Computed values

At the AM05 level, HfW3O8 (space group P1) (remark: doubtful: it includes the strain energy of another functional's geometry) shows an energy of mixing from HfO2 and WO2 in the P21/c structure of 73.61 meV/atom.